| Crystal | Space group | System | Method | Result |
|---|---|---|---|---|
| rhombohedral AsB4PSb2 | R3m | - | r2SCAN | cell length a 3.512 Å; cell parameter along the c axis 34.50 Å |
| orthorhombic In2AlSb3 (indium aluminum antimonide) | Pmmn | - | LDA | N(E) within ~0.4 eV of EF 0.367 states/eV per atom |
| hexagonal Ca3O5Si | P63mc | neutral O vacancy (site 3 of 3), 36-atom cell, chemical potentials of the pure elements | HSE06 | ΔEf 6.04 eV |
| tetragonal Ti-Co-Cu compound Ti6CoCu | I4/mmm | (100) facet, 8.4 Å thick film | HSE06 | calculated band gap 0.00 eV |